triclinic Mg₄Cd₂TeSe₅ (P1), -2% axial strain in the [001] direction | DFT (PBEsol) (remark: without LO-TO splitting) | highest zone-center phonon frequency: 293 cm⁻¹
tetragonal AgIn₃As₂S₂ (P-4m2), pressure: 4.5 GPa | rSCAN | theoretical smallest direct gap: 0.348 eV
cubic ordered Ge₂.₅Si₀.₅N₄ (F-43m), (111)-plane biaxial strain: +0.75% | r2SCAN meta-GGA (remark: without LO-TO splitting) | highest zone-center phonon frequency: 866 cm⁻¹
ZrVI6 (P-31m) | r2SCAN meta-GGA (remark: not the ground state) | net magnetic moment: 0.38 μB per atom